DFT results

Calculations on ordered Ge0.5Si0.5O2 [P3] (P3 ordering, 62% unlike pairs) with SevenNet-0 (machine-learned potential) yield a relative energy E_rel (reference: P321 ordering) of 4.443 meV atom⁻¹.